First-principles data

Crystal & Case & Method & Remark & Calculated bandgap (counting any defect levels) [eV] \\
\hline
antipolar o-HfO2 (Pbca) with Ce substituted at 6.25% of the cation sites & Hf30Ce2O64 SQS supercell, one configuration, matched to the polar phase's (001) plane at -2% biaxial strain, own lowest-energy orientation & HSE06 on r2SCAN+rVV10 geometries & not checked against measurements & 4.18 \\
tetragonal (P42/nmc) ZrO2 with Al on 12.5% of the cation sites and Mo on 6.25% of the cation sites & stress-free, one quasi-random Zr26Al4Mo2O64 cell & DFT-LDA & not checked against measurements; the tetragonal cell is distorted, and is tetragonal only on average & 2.26 \\
Al0.75Sc0.25N, layered hexagonal, buckling suppressed by constraint, Zr dopant on 12.5% and compensating V_cation on 4.17% of cation sites & zero external stress, random alloy modelled by one Al28Sc12Zr6N48 SQS & r2SCAN meta-GGA & the same calculation in HSE06 missed its lab check & 2.02 \\
layered hexagonal (held flat) Al0.67Sc0.33N with compensating vacancies on 4.17% of the cation sites and compensating vacancies on 4.17% of the N sites & zero external stress, random alloy modelled by one Al30Sc16N46 SQS & HSE06 on r2SCAN+rVV10 geometries & this method missed its lab check & 1.97 \\